Calculated properties

DFT-PBEsol predicts that Ta3W2Ru (space group P3m1) has a compression modulus of 267 GPa. DFT-PBEsol predicts that Fr2NaBiH2F4 (space group I4/mmm) has a compression modulus of 28 GPa.